Computed values

- monoclinic AuTlBr4 in C2/m, nanosheet, 4 monolayers: r2SCAN meta-GGA electron affinity 5.96 eV
- Cs2PdS2 in Immm, (010) surface, 7.4 Å film: HSE12s electron affinity 1.99 eV
- SrGeN2 in I-42d, (110) surface, 6.0 Å film: GGA-PBEsol electron affinity 2.44 eV
- Rb2SrSn2Se4 in C2/m, (010) surface, 8.4 Å film: rev-vdW-DF2 electron affinity 2.90 eV
- orthorhombic AlOCl in Pca21, nanosheet, 2 monolayers: r²SCAN+rVV10 electron affinity 3.52 eV
- rhombohedral CsInBr3(10-10) in R-3, 9.4 Å thick film: HISS electron affinity 3.93 eV
- orthorhombic ordered InP0.2As0.8(100) in Imm2, 6.4 Å thick film: HSE06 hybrid DFT electron affinity 4.30 eV
- orthorhombic Cs2AgCl(001) in Cmcm, 4.9 Å thick film: HSE06 hybrid DFT electron affinity 1.60 eV
- monoclinic ZrTi2Sn2S10 in C2/m, nanosheet, 2 monolayers: rVV10 electron affinity 6.07 eV
- 2H-WTe2 in P63/mmc, nanosheet, 1-layer-thick film: r²SCAN+rVV10 electron affinity 3.72 eV
- tetragonal LiGaO2(110) in I-42d, 7.9 Å thick film: r2SCAN meta-GGA electron affinity 3.26 eV
- rhombohedral Cu2TeBr6 in R-3, nanosheet, 1-layer-thick film: HISS electron affinity 4.19 eV
- rhombohedral InGa3PAs3(11-20) in R3m, 6.1 Å thick film: AM05 electron affinity 4.59 eV
- orthorhombic HBiSe2O6 in Cmc21, nanosheet, 3 monolayers: HSE06+D3(BJ) (remark: doubtful) electron affinity 2.45 eV
- CaI2, nanosheet: r2SCAN meta-GGA electron affinity 2.66 eV
- monoclinic YAgSnTe3(010) in P21/m, 8.5 Å thick film: HISS+SOC electron affinity 4.15 eV